DFT (PBE) predicts that Hf4Os7Si6 (Im-3m) has a net magnetic moment of 0.0 μB/atom.

r2SCAN+U gives CrF6KMn (F-43m) a net magnetic moment of 0.9 μB/atom.

r2SCAN+U+rVV10 gives Br6MnNiTl2 (P21/c) a net magnetic moment of 0.3 μB/atom.

DFT (r2SCAN) predicts that Hf2Rh3Sn3 (P63/mcm) (remark: the magnetic order is undecided) has a net magnetic moment of 0.0 μB/atom.

DFT (r2SCAN) gives Nb3RhSe6 (P6322) a net magnetic moment of 0.0 μB/atom.

DFT (r2SCAN) predicts that HoO8RbS2 (P-3m1) (remark: 4f moments left out) has a net magnetic moment of 0.0 μB/atom.

r2SCAN+U predicts that BaF6V (P-1) (remark: the magnetic order is undecided) has a net magnetic moment of 0.1 μB/atom.

r2SCAN+rVV10 predicts that CsF6SbTl2 (P-1) has a net magnetic moment of 0.0 μB/atom.

DFT (r2SCAN) gives C2MnN2Ni (R-3m) a net magnetic moment of 0.0 μB/atom.

r2SCAN+U+rVV10 predicts that Mn3Br8 (C2/m) has a net magnetic moment of 1.2 μB/atom.

DFT (r2SCAN) predicts that AlO4P (P-421c) has a net magnetic moment of 0.0 μB/atom.

r2SCAN+rVV10 predicts that F12P2Pb (P-4m2) has a net magnetic moment of 0.0 μB/atom.

r2SCAN+D4 gives F2Hg4S (C2) a net magnetic moment of 0.0 μB/atom.

DFT (PBEsol) gives TiMnCoSn (R-3m) a net magnetic moment of 0.0 μB/atom.

DFT (r2SCAN) predicts that Y2CoGa8 (P4/mmm) has a net magnetic moment of 0.0 μB/atom.

DFT (r2SCAN) predicts that Pd2Cu (I4/mmm) has a net magnetic moment of 0.0 μB/atom.

DFT (r2SCAN) gives L12 Pt3Ag (Pm-3m) a net magnetic moment of 0.0 μB/atom.

r2SCAN+rVV10 gives AgCs3S2 (R-3c) a net magnetic moment of 0.0 μB/atom.

r2SCAN+rVV10 gives As3BaKMg3 (Pmmn) a net magnetic moment of 0.0 μB/atom.

DFT (r2SCAN) gives Cs2Ni(PO4)(OH) (P21) (remark: the magnetic order is undecided) a net magnetic moment of 0.2 μB/atom.

DFT (r2SCAN) gives Cl3CsTl (Fm-3m) a net magnetic moment of 0.0 μB/atom.

r2SCAN+U gives ClCr (Fm-3m) a net magnetic moment of 0.0 μB/atom.

r2SCAN+rVV10 predicts that half-Heusler HfPbPt has a net magnetic moment of 0.0 μB/atom.

DFT (r2SCAN) gives ScVNi2Ge2 (P-4m2) a net magnetic moment of 0.0 μB/atom.